DFT results

[DFT (r2SCAN)] ScNiP [F-43m]: net spin moment = 0.0 μB/atom
[DFT (PBE)] Sr2LaBiO6 [P21/c]: ρ_calc = 6.31 g cm⁻³, energy of cohesion = 5.24 eV/atom
[r2SCAN+rVV10] ScHCl2 [C2/m]: net spin moment = 0.0 μB/atom
[hybrid DFT (HSE06)] Ag2MgO2 [P41212]: calculated energy gap = 1.8 eV